Computed values

We ran r²SCAN+rVV10//rev-vdW-DF2 on the reaction Ru(EtCp)(dmpd)* → Ru(dmpd)* + (EtCp)* on Ru(10-15) (dmpd: 2,4-dimethylpentadienyl) (remark: this method puts whole depositions too far uphill) and found that its reaction energy at infinite separation of the adsorbed species is -1.94 eV.
We ran LAK ΔSCF on r²SCAN geometries on an O atom (neighbours Ga at 1.78 Å (which has 4 O), Ga at 1.79 Å (4 O); 2.95 Å from the defect) at an O vacancy holding one H (charge -1; as H on metal; the missing O was bonded to 3 Ga; nearest metals Ga at 1.5 Å, Ga at 1.6 Å, Ga at 2.1 Å, Ga at 2.7 Å and Ga at 3.4 Å) in In-Ga-Zn oxide (amorphous, 1:4:1 metal atomic ratio) (remark: not checked against measurements; a learned potential made the glass; metals trap two of the electrons, and in HSE06 such forms are almost never as stable as charge +1; without the cell's charged background, about 0.2 eV higher per unit of positive charge) and found that its O 1s BE shift vs. mean O BE of the defect-free film is -0.70 eV.
When a Zn atom (bonded to 4 O; 3.36 Å from the defect) at interstitial H (charge -1; as H on metal; nearest metals Zn at 1.6 Å, Zn at 1.7 Å, In at 2.6 Å, Ga at 2.9 Å and Zn at 3.2 Å) in amorphous In-Ga-Zn oxide (In:Ga:Zn = 2:1:1) is calculated with r2SCAN (remark: not checked against measurements; a learned potential made the glass; usually not the lowest form at this charge; includes a lasting rearrangement of the glass; without the cell's charged background, about 0.2 eV higher per unit of positive charge; with the core hole its sign may differ), the initial-state Zn 1s core-level binding energy shift relative to the Zn average in the defect-free film is 0.15 eV and the Zn 1s binding energy shift in the initial-state approximation, relative to the same atom without the defect is 0.11 eV.
When the gas-phase dissociation TiCl3(NHtBu)⁺ → TiCl2(NHtBu) + Cl⁺ is calculated with ωB97M-V//ωB97X-D3(BJ) (remark: not checked against measurements; the ion is at best metastable), the D(0 K) is 7.97 eV.
When an O atom (bonded to 1 Ga and 2 Zn; to 1 Ga and 3 Zn without the defect; 3.70 Å from the defect) at an O vacancy holding two H (charge +2; as one H on metal and a hydroxyl; the missing O was bonded to 1 In, 1 Ga and 1 Zn; nearest metals Ga at 2.1 Å, Zn at 2.5 Å, In at 2.7 Å, Zn at 3.3 Å and Ga at 3.5 Å) in In-Ga-Zn oxide (amorphous, 1:3:6 metal atomic ratio) is calculated with r2SCAN (remark: such values missed their lab check; a learned potential made the glass), the C_Q (e²qQ/h) of ¹⁷O is 4.29 MHz and the quadrupolar asymmetry is 0.51.
When the prereactive complex in the gas-phase abstraction reaction of GeCl₂ with SiH₃ forming GeCl and SiH₃Cl (doublet) is calculated with ωB97X-D3(BJ), the r_Ge–Cl (bond cleaved in the reaction) is 2.16 Å, the bond order (Mayer) of the Ge–Cl bond broken on going from reactants to products is 1.04, the Si-Cl bond distance (bond that forms during the reaction) is 3.67 Å and the Mayer bond order (MBO) of the Si–Cl bond created during the reaction is 0.04.
When a Ga atom (neighbours O at 1.82, 1.84, 1.97 and 2.02 Å; H at 1.95 Å; nearest metal Zn at 2.89 Å; 1.95 Å from the defect) at interstitial H (charge 0; as H on metal; nearest metals Zn at 1.7 Å, Ga at 2.0 Å, Zn at 3.3 Å, Zn at 3.7 Å and In at 3.7 Å) in low-density a-InGaZnO₄ (ρ = 4.75 g/cm³) is calculated with r2SCAN (remark: a learned potential made the glass; the structure isn't a minimum in HSE06; this method's Ga and In couplings were 30 to 70% too small in two measured radicals; the isotropic part lacks core polarization; this form is never the stable one in HSE06), the isotropic hyperfine parameter for ⁶⁹Ga is -117 MHz, the smallest-magnitude principal value of the ⁶⁹Ga hyperfine tensor is -107 MHz, the intermediate-magnitude principal value of the ⁶⁹Ga hyperfine tensor is -118 MHz and the ⁶⁹Ga hyperfine principal value (largest in magnitude) is -125 MHz.
We ran HSE06 on r²SCAN geometries on an O atom (bonded to 3 In and 1 Ga; 3.32 Å from the defect) at an O vacancy holding one H (charge -1; as H on metal; the missing O was bonded to 2 In and 1 Ga; nearest metals In at 1.4 Å, In at 1.9 Å, Ga at 2.2 Å, In at 3.4 Å and In at 3.4 Å) in amorphous In-Ga oxide (In:Ga = 2:1) (remark: such values missed their lab check; a learned potential made the glass; metals trap two of the electrons, and in HSE06 such forms are almost never as stable as charge +1) and found that its C_Q (e²qQ/h) of ¹⁷O is -3.02 MHz.